Calculated properties

| Crystal | Symmetry | Case | Method | Remark | Result |
|---|---|---|---|---|---|
| NiAl | Pm-3m | free-standing 1.82 nm thick (110) film, 9 atomic layers, with 8.6 O atoms/nm² adsorbed in an ordered layer on the top face | DFT (r2SCAN) | - | density of states at the Fermi level (per atom of the conductor) 0.427 states/(eV atom) |
| alpha-Al2O3 | - | N substituting for O (N_O), neutral defect, S = 1/2, directionally averaged | r2SCAN + T-matrix and Boltzmann transport | this method missed its lab check; leaves out scattering by the defect's spin or reorientation | lattice thermal conductivity at 300 K (1e17 defects/cm³) 39.5 W/(m K); lattice thermal conductivity at 300 K (1e18 defects/cm³) 39.5 W/(m K); lattice thermal conductivity at 300 K (1e19 defects/cm³) 39.4 W/(m K); lattice thermal conductivity at 300 K (1e20 defects/cm³) 38.4 W/(m K); lattice thermal conductivity at 300 K (1e21 defects/cm³) 32.4 W/(m K) |
| adsorbed BH2F on Mo(110) | - | - | RPBE//rev-vdW-DF2 | the same calculation in rev-vdW-DF2 missed its lab check | adsorption energy (negative if bound) -1.48 eV; formation energy (against BH3(g), HF(g) and H2(g)) -2.79 eV |
| wurtzite-structure AlN containing 16.7 at.% calcium and 16.7 at.% tin relative to total cations | - | stress-free, Al32Ca8Sn8N48 SQS supercell, one configuration | hybrid DFT (HSE06) | not checked against measurements | lattice constant a 3.276 Å; lattice constant c 5.221 Å |
| adsorbed C2H2 on an unsupported MoS2 monolayer | - | not dissociated, surface concentration 0.72E14 cm-2 | r2SCAN+rVV10 | - | shortest nonbonded distance from adsorbate C to surface S 3.55 Å; largest change in C-C bond length on adsorption 0.001 Å; largest change in C-H bond length on adsorption 0.001 Å |
| Al | Fm-3m | substrate-free layer, 0.69 nm thick, parallel to the (111) plane, 3-atomic-layer slab, ordered O adsorption on the top side at 7.3 × 10¹⁴ atoms/cm², conduction along [10-1] at 300 K, site-projected within atomic spheres | DFT (r2SCAN) | - | share of the ballistic conductance (on the adsorbed O) 7.5 %; share of the ballistic conductance (layer 1 from the top) 16.7 %; share of the ballistic conductance (layer 2 from the top) 37.6 %; share of the ballistic conductance (layer 3 from the top) 38.2 % |
| a-InGaZnO (In:Ga:Zn = 1:1:2) | - | O atom (bonded to 2 In and 2 Zn; 3.16 Å from the defect) at an O vacancy (charge +2; the missing O was bonded to 1 In and 3 Zn; nearest metals Zn at 2.0 Å, Zn at 2.0 Å, Zn at 2.3 Å, In at 2.4 Å and In at 3.3 Å) | HSE06 on r2SCAN geometries | such values missed their lab check; a learned potential made the glass; includes a lasting rearrangement of the glass | quadrupole coupling C_Q of ¹⁷O 2.45 MHz |
| Co(CH2CHCH2)* + H* → Co* + CH3CHCH2* over the Al/Co-terminated CoAl (110) surface | - | - | r2SCAN+rVV10//rev-vdW-DF2 | the same calculation in rev-vdW-DF2 missed its lab check; the energy of spin polarization is rev-vdW-DF2's; the program warned about an electronic state; may be too high, as its change with spin is borrowed; the slab's lower magnetic state isn't used | activation barrier from the separately adsorbed reactants 1.54 eV |
| Si-I | - | Cd at an interstitial site (Cd_i), net spin moment: 1 μB for charge +1, 0 μB for charge 0, metastable defect configuration for charge 0 | hybrid DFT (HSE06) | one charge is never the lowest (negative U); such energies were too low in their lab check | vertical emission energy if radiative (electron capture at charge +1) 0.22 eV; vertical photoionization energy (electron release from charge 0) 0.24 eV; vertical emission energy if radiative (hole capture at charge 0) 0.90 eV; vertical photoionization energy (hole release from charge +1) 0.92 eV |
| Si dangling bond (backed by two O and one Ge) with P in place of the Si near the interface of SiO2 on Ge(001) | - | distance from interface 2 into the amorphous SiO2: 1.1 Å | hybrid DFT (HSE06) | one site in one model | net spin moment (charge state 0) 0.00 μB; length of the P atom's shortest bond, to O (charge state 0) 1.61 Å; intrinsic atomic orbital (IAO) charge of the P atom (charge state 0) 0.91 e |
| c-[CCCH2CH2CCCHCH]* → CCH2CH2CCCHCHC* on Ru(0001) | - | - | RPBE//rev-vdW-DF2 | - | activation barrier from the adsorbed reactant 0.56 eV |
| H3PO4-assisted hydrolysis of the Si–O bond in the silicon oxynitride cluster model Si(OSiH3)2(NH2)-OSiH3 in aqueous solution | - | microsolvated by 3 extra waters, 1 mol/L etchant, associative route | ωB97M-V/SMD//B3LYP-D4 | this method missed its lab check | Gibbs energy of the reactant complex relative to the separated reactants (25 °C) 22.2 kJ/mol; Gibbs energy of the first transition state relative to the separated reactants (Si-O forms, 25 °C) 30.6 kJ/mol; Gibbs energy of the first intermediate relative to the separated reactants (adduct, 25 °C) 12.9 kJ/mol; Gibbs energy of the second transition state relative to the separated reactants (H transfer, 25 °C) 27.3 kJ/mol; Gibbs energy of the second intermediate relative to the separated reactants (adduct, 25 °C) -0.1 kJ/mol; Gibbs energy of the third transition state relative to the separated reactants (Si-O breaks and H transfer, 25 °C) 27.6 kJ/mol |
| antiparallel bilayer of H-MoTe2 in AbA CbC stacking | - | atomic planes listed from the bottom, A/B/C for anions and a/b/c for cations | r2SCAN+rVV10 | not checked against measurements | energy relative to AbA BaB stacking 36.49 meV per unit cell |
| Nb–I pair (neutral atoms, isolated) | - | zero of energy at infinitely separated atoms, lowest electronic state obtained | scalar-relativistic CCSD(T) | not checked against measurements | interaction energy (0.8 Å apart) 628.7 eV; interaction energy (0.9 Å apart) 400.6 eV; interaction energy (1 Å apart) 265.8 eV; interaction energy (1.1 Å apart) 179.4 eV; interaction energy (1.2 Å apart) 121.6 eV; interaction energy (1.3 Å apart) 83.14 eV |
| a-InGaZnO (In:Ga:Zn = 2:2:1) | - | O atom (bonded to 3 In and 1 Ga; 3.73 Å from the defect) at interstitial H (charge -1; as H on metal; nearest metals In at 1.9 Å, In at 2.0 Å, Ga at 2.8 Å, Ga at 3.0 Å and In at 3.3 Å) | DFT (r2SCAN) | such values missed their lab check; a learned potential made the glass; usually not the lowest form at this charge | quadrupole coupling C_Q of ¹⁷O 3.79 MHz; field-gradient asymmetry η 0.09 |
| α-W | - | He at an interstitial site (He_i), most stable configuration on the diffusion path | DFT (r2SCAN) | the same calculation in PBEsol missed its lab check | relaxation volume 5.4 Å³ |
| bare Pt(111) | - | one impact of a neutral 4 eV Xe atom, incident at 45° from the normal, on a line that passes 0.92 Å from Pt at the top and 1.05 Å from Pt at the top, slab at 0 K, depths below the host's highest atom, negative above it | r2SCAN molecular dynamics | one trajectory, not a mean | gain in potential energy (at 154.1 fs) 1.95 eV; gain in potential energy (at 178.1 fs) 1.12 eV; gain in potential energy (at 214.1 fs) 1.20 eV; gain in potential energy (at 250.1 fs) 1.05 eV; gain in potential energy (at 322.1 fs) 0.78 eV; gain in potential energy (at 358.1 fs) 0.67 eV |
| NaTl-type ZnLi | Fd-3m | (111)-oriented single crystal, current in the (111) plane at 90° to [10-1], completely diffuse boundary scattering at the surfaces | r2SCAN + a Boltzmann size-effect model | not checked against measurements; its bulk resistivity comes from a calculation that missed its lab check | square-wire resistivity at 295 K (5 nm wide) 23.2 μΩ cm; square-wire resistivity at 295 K (10 nm wide) 15.1 μΩ cm; square-wire resistivity at 295 K (20 nm wide) 11.1 μΩ cm |
| Si3Ge (P-4m2) with As on 6.25% of the Ge sites (7.5×10²⁰ cm⁻³) | - | ordered alloy, periodic array of neutral dopants, at the undoped r2SCAN lattice, no spin-orbit coupling | HSE06 on r2SCAN geometries | not checked against measurements | Fermi level above the conduction band edge (undoped host with as many electrons in rigid bands) 0.404 eV; density of states at the Fermi level (undoped host with as many electrons in rigid bands) 4.1e+21 per eV per cm³ |
| aqueous-phase H2O2 oxidation of the Ge-H bond in the GeH2(GeH3)-H cluster model of Ge | - | extra explicit H2O: 3, etchant: 1 mol/L, mechanism: one-step oxidation | ωB97M-V/C-PCM//B3LYP-D4 | this method missed its lab check; probably too high, as this functional overestimates saddles with a long O-O bond | Gibbs energy of the transition state relative to the separated reactants (Ge-O forms, H-O forms, Ge-H breaks, O-O breaks and 4 H transfers, 25 °C) 180.4 kJ/mol |
| gas-phase reaction Hf(CH3O)3Cp + Si(NH2)4 → Hf(NHSi(NH2)3)(CH3O)2Cp + CH3OH | - | second reactant: a molecular model of an amino group; surface modeled: silicon nitride | PW6B95-D3(BJ)//ωB97X-D3(BJ) | not checked against measurements; the saddle lies below the separated products; another of the model's groups binds in the highest saddle, which may lie too low | activation enthalpy at 298 K (from separated reactants, singlet path) -5.7 kJ/mol |
| the aqueous cleavage of the Si-Si bond of SiH(SiH3)2-SiH3 (a cluster model of silicon) by HF2⁻ with NH4⁺ | - | 3 further explicit waters, etchant at 1 mol/L, its parts already together, associative path | LC-ωPBE-D3(BJ)/SMD//B3LYP-D4 | this method missed its lab check | Gibbs energy of the reactant complex relative to the separated reactants (25 °C) 25.8 kJ/mol; Gibbs energy of the first transition state relative to the separated reactants (Si-F forms, 25 °C) 90.9 kJ/mol; Gibbs energy of the intermediate relative to the separated reactants (adduct, 25 °C) 77.9 kJ/mol; Gibbs energy of the second transition state relative to the separated reactants (Si-Si breaks and 2 H transfers, 25 °C) 134.2 kJ/mol; Gibbs energy of the product complex relative to the separated reactants (25 °C) -28.7 kJ/mol |
| gas-phase reaction TiH4 + HF → TiH3F + H2 | - | - | CCSD(T)//PBE0-D3(BJ) | not checked against measurements | reaction enthalpy at 298 K -236.0 kJ/mol |
| gas-phase dissociation AlMeBr → AlBr + CH3 | - | - | PBE0-D3(BJ)//ωB97X-D3(BJ) | not checked against measurements | bond dissociation energy at 0 K 1.58 eV |